With DFT-r2SCAN, we obtain for Mn3Pd7(510) [C2/m] (remark: on (510), S next to Mn, H to Pd, at a higher saddle than the lowest, with the bond at 1.50 Å) a r²SCAN transition state energy for dissociative chemisorption of H2S of -0.459 eV. With DFT-r2SCAN, we obtain for Sc6Ni5Ru(010) [Cmmm] (remark: on (010), next to Sc, at a higher saddle than the lowest, with the bond at 1.48 Å) a r²SCAN transition state energy for dissociative chemisorption of H2S of -0.432 eV. Calculations on the (301) surface of FePd8 [I4/mmm] with DFT-r2SCAN (remark: on (301), S next to Fe and Pd, H to Pd, at a higher saddle than the lowest, with the bond at 1.64 Å) yield a r²SCAN transition state energy for dissociative chemisorption of H2S of -0.561 eV.